Calculated properties

| crystal | case | functional | remark | log10 of the site-normalized net reaction rate in s⁻¹ at 150 °C, with competing channels neglected | log10 of the site-normalized net reaction rate in s⁻¹ at 250 °C, with competing channels neglected | log10 of the site-normalized net reaction rate in s⁻¹ at 350 °C, with competing channels neglected |
|---|---|---|---|---|---|---|
| methylated a-SiO2 slab modeling SiOCH, bearing 2.8 Si-CH3 groups and 1.4 OH groups per nm² | reaction O-H* + HfCl4 → O-HfCl3* + HCl at a full inhibitor layer of acetic acid (bound by AcOH + OH* → C2H3O2* + H2O; 0.7 per nm²), 10 Pa gas pressure, 1.45 nm² cell | transition-state theory on ωB97M-V//r2SCAN+rVV10 | not checked against measurements; one patch of a glass that a learned potential made; the slab may have a lower form; with estimated vibrations | -3.1 | -2.4 | -2.1 |